orthorhombic uranium americium nitride (UAm2N4) (Pbam) by r2SCAN -> avg. Bader vol. (U) 15.2 Å3, avg. Bader vol. (Am) 18.0 Å3, avg. Bader vol. (N) 13.2 Å3
orthorhombic Fe3Co2Ir intermetallic (Cmmm) by r2SCAN -> magnitude of ms(Fe) with SOC 3.18 μB, magnitude of ms(Co) with SOC 2.01 μB, magnitude of ms(Ir) with SOC 0.86 μB, net spin moment μS from a spin-orbit calculation 13.92 μB per formula unit
orthorhombic iridium gallium silicide (Ir5Ga2Si) (Pbam) by r2SCAN -> absorption cross section per unit volume of a small sphere in water from 400 to 700 nm 11 μm²/μm³, absorption cross section per unit volume of a small sphere in water from 700 to 1350 nm 3.6 μm²/μm³
cubic PuPb3 intermetallic (Pm-3m) by r2SCAN -> largest on-site spin moment (sphere-integrated) 5.41 μB
trigonal actinium nickel scandium oxide (Ac3Ni2ScO9) (P-3m1) by r²SCAN+U -> Ni-site Vzz 0.20 ×10²¹ V/m², ηQ(Ni) 0.00, magnitude of CQ(Ni) 0.775 MHz, highest nuclear quadrupole resonance frequency of nickel 0.387 MHz, Sc-site Vzz -0.46 ×10²¹ V/m², ηQ(Sc) 0.00
orthorhombic La3Rh2Al9 intermetallic (Immm) by r2SCAN -> C44 60.9 GPa, C55 76.7 GPa, C66 74.6 GPa
monoclinic barium copper manganese fluoride (Ba2CuMn2F14) (C2/c) by r²SCAN+U shifted to the HSE06 gap -> lowest photon energy with direct absorption coefficient α_dir ≥ 1 μm⁻¹ 3.94 eV, theoretical E_onset − Eg 0.11 eV, lowest photon energy with direct absorption coefficient α_dir ≥ 10 μm⁻¹ 4.14 eV, direct optical absorption coefficient α at λ = 589 nm 0.00 per μm, photovoltaic efficiency limit of a 0.5 μm film from direct optical transitions 0.1 %
CeB6 (Pm-3m) by r2SCAN -> average Bader charge of Ce 1.74 e, average Bader charge of B -0.29 e
hexagonal LaZrNi4Ga2 intermetallic (P-6m2) by r2SCAN -> mean atomic volume 16.1 A^3/atom
monoclinic potassium sodium lead fluoride (K2NaPbF6) (P21/c) by r2SCAN -> mh* along b 5.3 mₑ, hole effective mass along [100] 7.1 mₑ, hole effective mass perpendicular to the ab plane 38 mₑ
monoclinic potassium actinium protactinium telluride (K2Ac2PaTe6) (C2/m) by r²SCAN+rVV10 -> formation energy relative to the convex hull 41 meV per atom, cohesive energy 4.38 eV/atom, crystal density 5.46 g cm⁻³, ΔEf with SOC -1.522 eV/atom
LiSr2InB4O10 (P21/c) by r²SCAN shifted to the HSE06 gap -> principal refractive index at 589 nm (axis close to the bc-plane normal) 1.65, b-axis refractive index at 589 nm 1.72, principal refractive index at 589 nm (axis inclined 9° to c) 1.73
K2MoF6 (P-3m1) by r²SCAN+U -> average Bader charge of K 0.92 e, average Bader charge of Mo 2.60 e, average Bader charge of F -0.74 e
juangodoyite Na2Cu(CO3)2 (P21/c) by r2SCAN -> n-type DOS effective mass 12 mₑ, conduction band effective density of states Nc at room temperature 9.9e+20 per cm³, ΔE to next CB (same spin) 0.00 eV, E_CBM(opposite spin) − E_CBM 3.02 eV, hole effective mass mh* 3.4 mₑ, valence-band density-of-states effective mass 2.1 mₑ
monoclinic BaMg3Al intermetallic (P21/m) by r2SCAN -> mean atomic volume 28.8 A^3/atom
monoclinic sodium strontium tantalum oxide (Na3Sr2TaO6) (C2/m) by r2SCAN -> hole effective mass along [100] 3.3 mₑ, mh* along b 3.5 mₑ, hole effective mass perpendicular to the ab plane 18 mₑ
triclinic C13H18N2O6 (P-1) by r²SCAN+rVV10 -> n-type DOS effective mass 7.3 mₑ, conduction band effective density of states Nc at room temperature 5e+20 per cm³, E_CB2 − E_CB1 0.05 eV, hole effective mass mh* 3.5 mₑ, valence-band density-of-states effective mass 6.1 mₑ, effective density of states in the valence band at room temperature 3.8e+20 per cm³
orthorhombic strontium bismuth oxide (Sr2BiO4) (Pbam) by r2SCAN -> density of states at the Fermi level with spin-orbit coupling 0.29 per eV per atom
orthorhombic LaY5Ag6 intermetallic (Cmmm) by r2SCAN -> Drude plasma energy ħΩ_p 4.12 eV, square root of the mean-square Fermi velocity 5.24 ×10⁵ m/s, ρ·λ 15.8 ×10⁻¹⁶ Ω m², lowest plasma frequency ωp 4.00 eV, maximum plasma frequency 4.23 eV, best-axis ρλ 14.9 ×10⁻¹⁶ Ω m²
Na2MgHfSe4 (P2/m) by r2SCAN -> avg. Bader vol. (Na) 9.4 Å3, avg. Bader vol. (Mg) 6.1 Å3, avg. Bader vol. (Hf) 13.3 Å3, avg. Bader vol. (Se) 36.2 Å3
Ca8RhPd2 (Cm) by r2SCAN -> nearest-neighbour Ca–Pd distance 2.87 Å, nearest-neighbour Ca–Rh distance 2.93 Å
YFeIr (Imma) by r2SCAN -> g(EF) 0.55 per eV per atom
cubic calcium nitride fluoride (Fd-3m) by r2SCAN -> magnitude of CQ(N) 0.542 MHz, highest nuclear quadrupole resonance frequency of nitrogen 0.407 MHz, F-site Vzz 1.65 ×10²¹ V/m², ηQ(F) 0.00
rhombohedral radium strontium bromide (RaSrBr4) (R-3m) by r²SCAN+rVV10 -> average electron effective mass 0.33 mₑ